bare Cu(100) surface, Cl atom (bonded to Hf, and to Cu of the surface; one of 4 alike) of intact adsorbed HfCl4, θ = 0.99 nm⁻² / PBEsol ΔSCF on r²SCAN+rVV10 geometries (remark: its lab check passed, but had no case like this) / core-level Cl 2p3/2 binding energy (from the Fermi level, calibrated to one measured line) 198.73 eV
diamond-cubic Ge in Fd-3m, P on Ge's site next to Sn on Ge's site, at the measured lattice, charge +1, C3v symmetry, local vibrational mode: the highest of 2, 2-fold degenerate / RPBE / harmonic wavenumber (64-site cell, one k-point) 344 cm-1
a-InGaZnO (In:Ga:Zn = 3:2:1), O atom (bonded to 1 In and 2 Ga; 3.16 Å from the defect) at an O vacancy holding one H (charge +1; as H on metal; the missing O was bonded to 1 In, 1 Ga and 1 Zn; nearest metals Ga at 1.8 Å, Zn at 1.9 Å, In at 2.3 Å, Ga at 3.2 Å and Ga at 3.5 Å) / r2SCAN (remark: such values missed their lab check; a learned potential made the glass) / quadrupole coupling C_Q of ¹⁷O 4.75 MHz / field-gradient asymmetry η 0.44
(110) slab in vacuum with 4 cation layers cleaved from bulk α-PbO2-type TiO2 (space group Pbcn), Miller indices referred to a 4.5 × 5.5 × 4.9 Å cell, 2 HF adsorbed per 35 Å² surface cell on each side / r²SCAN+rVV10 (remark: not checked against measurements) / spacing between cation layers 1 and 2 (counted from the surface, mean of both faces) 3.500 Å / spacing between cation layers 2 and 3 (counted from the surface, mean of both faces) 3.501 Å
single Co adatom on Au-substituted Ta(110) (Au in 1/4 of the top layer) / transition-state theory on RPBE with r²SCAN+rVV10's prefactor (remark: not checked against measurements; the added element's arrangement is assumed; the prefactor is assumed, and may be tenfold off) / rate per path of exchange with a surface atom (25 °C) 1200 s⁻¹ / rate per path of exchange with a surface atom (100 °C) 95000 s⁻¹ / rate per path of exchange with a surface atom (250 °C) 1.4e+07 s⁻¹ / rate per path of exchange with a surface atom (400 °C) 2.3e+08 s⁻¹
O vacancy with added H near the amorphous HfO2/amorphous Al2O3 interface, distance from interface 1 into the amorphous Al2O3: 0.1 Å / HSE06 (remark: one site in one model; not checked against measurements) / binding energy (positive if bound) relative to a free H atom (charge +1 before and after) 3.65 eV / binding energy (positive if bound) relative to a free H atom (charge 0 before and after) 2.04 eV / binding energy (positive if bound) relative to a free H atom (Fermi level at the CBM of amorphous HfO2) 3.17 eV
pristine β-Si3N4(0001), C atom (bonded to 2 F and 2 C; C-F 1.31 to 1.42 Å, C-C 1.57 Å) of intact adsorbed octafluorocyclobutane, θ = 0.67 nm⁻² / PBEsol ΔSCF on r²SCAN+rVV10 geometries (remark: not checked against measurements; the surface is metastable, as it has a lower form; at best metastable, as a reacted form is lower; less sure, as electrons probably drifted into a level that the hole pulls down) / core-level C 1s binding-energy shift (relative to C bonded to 2 F and 2 C in gaseous C4F8) -0.67 eV
reaction Rh(EtCp)(cod)(g) + 9/2 CH3OH(g) → Rh(s) + 15/2 C2H4(g) + 9/2 HCHO(g), cod: 1,5-cyclooctadiene / CCSD(T) with measured sublimation enthalpies / reaction enthalpy at 298 K 6.86 eV
ZnEt2 adsorbed on hydroxylated rutile SnO2(110), with 4.7 terminal OH and 4.7 bridging OH per nm², coverage 0.78 × 10¹⁴ cm⁻², molecular state / HSE06-D3//r²SCAN+rVV10 (remark: not checked against measurements; the gap nearly closes, so it's sensitive to the cell and method; depends on the slab's thickness; at best metastable, as a reacted form is lower in r2SCAN+rVV10) / adsorption energy (negative if bound) -0.71 eV
Zn2SnO4 (P4122) doped with Ge on 3.12% of the Zn sites (7.7×10²⁰ cm⁻³), periodically repeated neutral dopants, site with 6 O neighbors and point symmetry 2, r2SCAN lattice constants of the pristine host, no SOC / LAK on r²SCAN geometries (remark: the same calculation in HSE06 missed its lab check; another form is close in energy, and other methods may prefer it) / calculated change in the band gap (undoped host with as many electrons in jellium) -0.008 eV / rise of the absorption edge (undoped host with as many electrons in jellium) 1.353 eV / optical effective mass (undoped host with as many electrons in jellium) 0.465 m_e / unscreened plasma energy (undoped host with as many electrons in jellium) 2.14 eV
am-Ga2O3, O atom (bonded to 3 Ga; 2.03 Å from the defect) at an O vacancy (charge 0; the missing O was bonded to 3 Ga; nearest metals Ga at 1.4 Å, Ga at 1.7 Å, Ga at 2.3 Å, Ga at 3.3 Å and Ga at 3.4 Å) / r2SCAN (remark: not checked against measurements; a learned potential made the glass; includes a lasting rearrangement of the glass; with the core hole its sign may differ) / initial-state O 1s binding-energy shift (relative to its element's mean in the defect-free film) -0.41 eV / initial-state O 1s binding-energy shift (relative to the same atom without the defect) -0.18 eV
zinc blende indium phosphide in F-43m, #216, In-site Ag (AgIn), spin state with total moment 2 μB for defect charge 0 and 1 μB for defect charge -1 / HISS (remark: from an extrapolated curve; such barriers missed their lab check, and real ones can be far lower) / classical capture barrier from the configuration-coordinate curves (electron capture at charge 0) 1.61 eV / classical capture barrier from the configuration-coordinate curves (hole capture at charge -1) 0.17 eV
C in Fd-3m, O on C's site next to O on C's site, charge +1, Cs symmetry / r2SCAN / mean distance from O to 2 C neighbours (for the defect's O with the shorter distance to its nearest C, 96-site cell, one k-point) 1.408 Å / mean distance from O to 3 C neighbours (for the defect's O with the longer distance to its nearest C, 96-site cell, one k-point) 1.520 Å / net spin moment 1 μB
amorphous InGaZnO4 quenched at 3 K/ps, O atom (bonded to 1 In and 2 Ga; 2.75 Å from the defect) at interstitial H (charge -1; as a hydroxyl; nearest metals Ga at 2.3 Å, Zn at 2.4 Å, Zn at 2.5 Å, Zn at 2.6 Å and In at 2.6 Å) / r2SCAN (remark: not checked against measurements; a learned potential made the glass; it may ionize in a larger cell; metals trap two of the electrons, and in HSE06 such forms are almost never as stable as charge +1; without the cell's charged background, about 0.2 eV higher per unit of positive charge; with the core hole its sign may differ) / initial-state O 1s binding-energy shift (relative to its element's mean in the defect-free film) 0.05 eV / initial-state O 1s binding-energy shift (relative to the same atom without the defect) -0.42 eV
SiHCl3 adsorbed on Si-terminated NiSi2(111) precovered with 7.8 CO per nm², 1.15 nm² cell / r²SCAN+rVV10//rev-vdW-DF2 (remark: the same calculation in rev-vdW-DF2 missed its lab check on clean surfaces; the surface itself rearranges; the layer rearranges into a lower form than its reference; the layer is metastable) / adsorption energy (negative if bound) -0.47 eV / change in adsorption energy from the clean surface (positive if weaker) -0.06 eV
the gas-phase ligand exchange TiH3I + AlH3 → TiH4 + AlH2I / collision-limit rate theory on r²SCAN-D4//ωB97X-D3(BJ) (remark: not checked against measurements; no saddle was found, and the real rate may be far lower; the pair may be trapped as a complex) / log10 of an upper bound on the rate constant in cm³ molecule⁻¹ s⁻¹ (100 °C, high-pressure limit) -17.0 / log10 of an upper bound on the rate constant in cm³ molecule⁻¹ s⁻¹ (200 °C, high-pressure limit) -15.4 / log10 of an upper bound on the rate constant in cm³ molecule⁻¹ s⁻¹ (300 °C, high-pressure limit) -14.3 / log10 of an upper bound on the rate constant in cm³ molecule⁻¹ s⁻¹ (400 °C, high-pressure limit) -13.6
amorphous Ga-Zn-O with Ga:Zn = 2:1, O atom (bonded to 2 Ga and 1 Zn at 1.83 to 1.94 Å) (the higher in coupling of 2 such), sample 4, generated by quenching, no defect introduced / LAK on r²SCAN geometries (remark: such values missed their lab check; a learned potential made the glass) / quadrupole coupling C_Q of ¹⁷O 5.37 MHz
interstitial O near the interface of amorphous Al2O3 on amorphous InGa3Zn2O8, 2.2 Å into the amorphous InGa3Zn2O8 from interface 1, bonded to 1 Al + 1 In + 1 Zn at charge +2, bonded to 2 Al + 1 Ga + 1 Zn at charge -2, Fermi level at the VBM of amorphous InGa3Zn2O8, against O2 molecules / HSE06 (remark: one site in one model; the defect moves or rebonds away from this site; not checked against measurements) / formation energy (charge +1) -0.67 eV
wurtzite aluminum nitride, vacancy–Ca defect pair (VN–CaAl), charge +1, spin 1/2, about Cs symmetry, nucleus: N with 4 Al at 1.82 to 1.90 Å, 1.82 Å from the atom with the most spin, mean of 2 alike / r²SCAN on HSE06 geometries / quadrupole coupling eQVzz/h of ¹⁴N 0.19 MHz / net spin on the atom (in its Voronoi cell) 0.034 electrons
fluorine substituting for oxygen in amorphous indium zinc oxide with In:Zn = 5:1, relative to half a molecule each of F2 and O2, electron chemical potential at the CBM, O site originally bonded to In at 2.04, 2.06 and 2.08 Å / HSE06 (remark: a learned potential made the glass; not checked against measurements; one site in one model; it settled at another place or with other bonds) / formation energy (charge +1) -1.98 eV
the aqueous cleavage of the Al-N bond of Al(OH)2(H2O)-NHAl(OH)2(H2O) (a cluster model of AlN) by NH3, 3 further explicit waters, etchant at 1 mol/L, a path on which the metal first binds the new group / ωB97M-V/SMD//B3LYP-D4 (remark: this method missed its lab check; the change with temperature is unreliable; the metal has fewer neighbors than in many solids, so may react far more easily than its film; the metal may hold too few waters; ωB97M-V's barriers on metals are below measured ones; forms with a further bridge, which can be much lower, were left out) / log10 of the Eyring rate per bond in s⁻¹ (80 °C, 1 mol/L of etchant) 3.8
hydrogen-occupied oxygen vacancy (one H) in a-In-Sn-Zn-O, metal atomic ratio In:Sn:Zn = 4:1:1, site-averaged value / r²SCAN + transition-state theory (remark: a learned potential made the glass; not checked against measurements; in r2SCAN it would probably ionise first at some sites) / log10 of the lowest-barrier hop's rate per second (charge +1, H moves among the metals, at 100 °C) -6.8 / log10 of the lowest-barrier hop's rate per second (charge +1, H moves among the metals, at 250 °C) -1.1 / log10 of the lowest-barrier hop's rate per second (charge +1, H moves among the metals, at 400 °C) 2.1
orthorhombic Pca2_1 Hf0.5Zr0.5O2 with Al and Gd on 3.12% and 3.12% of the cation sites and compensating V_O on 1.56% of the O sites, stress-free, one Hf15Zr15AlGdO63 SQS, monodomain, 1 = long axis, 3 = polarization direction with fluorite as the nonpolar reference / PBEsol (remark: not checked against measurements) / piezoelectric constant e33 -1.45 C/m² / piezoelectric constant e31 -1.57 C/m² / piezoelectric constant e32 -1.52 C/m² / piezoelectric constant e15 -0.19 C/m² / piezoelectric constant e24 0.81 C/m²
Hf(NEtMe)4 adsorbed on GaN(0001), with NH2 on three in four of the top Ga atoms and NH3 on the rest, coverage 0.95 × 10¹⁴ cm⁻², molecular state / rev-vdW-DF2//r²SCAN+rVV10 (remark: not checked against measurements; the slab has an unscreened polarization field) / adsorption energy (negative if bound) -0.79 eV
the fourth transition state in the aqueous cleavage of the Si-Si bond of Si(OH)3-SiF3 (a cluster model of silicon) by OH⁻, 3 further explicit waters, etchant at 1 mol/L, associative path; at this point: Si-O forms and 2 H transfers / B3LYP-D4/C-PCM / Si-Si distance (bond to the leaving group) 4.193 Å / magnitude of the imaginary frequency 638 cm-1
gaseous S(OtBu)2⁻, doublet, anion of: bis(tert-butoxo)sulfur / ωB97X-D3(BJ) / S-O distance (center to ligand) 1.870 Å / O-S-O angle 157 degrees
a-InGaZnO (In:Ga:Zn = 10:1:1), Zn atom (bonded to 5 O; to 4 O without the defect; 2.48 Å from the defect) at interstitial H (charge +1; as a hydroxyl; nearest metals Zn at 2.5 Å, In at 2.8 Å, In at 2.9 Å, In at 3.0 Å and In at 3.0 Å) / r2SCAN (remark: such values missed their lab check; a learned potential made the glass; the structure isn't a minimum in HSE06; includes a lasting rearrangement of the glass; the sign means little, as η is near 1) / quadrupole coupling C_Q of ⁶⁷Zn 17.0 MHz / field-gradient asymmetry η 0.98
monoclinic HfO2 in P21/c, Al on Hf's site next to Ti on Hf's site, charge 0, spin 1/2, about C1 symmetry, nucleus: Hf with 7 O at 2.04 to 2.26 Å, 3.65 Å from the atom with the most spin / PBEsol on HSE06 geometries (remark: a lower, rearranged state exists) / net spin on the atom (in its Voronoi cell) -0.002 electrons
cubic Cu2O (cuprous oxide) in Pn-3m, #224, H interstitial defect (H_{i}), charge +1, Cs symmetry, local vibrational mode: the 4th highest of 6 found about its light atoms, mostly of atoms other than the defect's H, in a phonon gap / r2SCAN (remark: its lab check passed, but had no case like this; the structure may be metastable in r2SCAN) / isotope shift of the harmonic wavenumber (D in place of the defect's H) -14.8 cm-1 / harmonic H/D wavenumber ratio (D in place of the defect's H) 1.032 / isotope shift of the harmonic wavenumber (¹⁸O in place of ¹⁶O at an O 0.98 Å from the defect's H) -18.6 cm-1
MgO in Fm-3m, interstitial O, charge 0, D3d symmetry, atom: the defect's O, with 1 O and 3 Mg as neighbours / r2SCAN / on-site force constant (stiffest axis, with all other atoms held) 40.1 eV/Å² / on-site force constant (middle axis, with all other atoms held) 14.6 eV/Å² / on-site force constant (softest axis, with all other atoms held) 14.5 eV/Å²
a-InGaZnO (In:Ga:Zn = 1:4:1), In atom (bonded to 5 O; 3.63 Å from the defect) at interstitial H (charge +1; as a hydroxyl; nearest metals Ga at 2.3 Å, In at 2.8 Å, Ga at 3.0 Å, Zn at 3.1 Å and Ga at 3.2 Å) / r2SCAN (remark: not checked against measurements; a learned potential made the glass; includes a lasting rearrangement of the glass; without the cell's charged background, about 0.2 eV higher per unit of positive charge; with the core hole its sign may differ) / initial-state In 1s binding-energy shift (relative to its element's mean in the defect-free film) -0.37 eV / initial-state In 1s binding-energy shift (relative to the same atom without the defect) -0.16 eV
surface decomposition of CH3NH* to CH2NH* + H* on the Al termination of NiAl(100) / optB88-vdW//rev-vdW-DF2 (remark: the same calculation in rev-vdW-DF2 missed its lab check; the barrier may be too low, as DFT didn't follow the whole path) / activation barrier from the adsorbed reactant 1.15 eV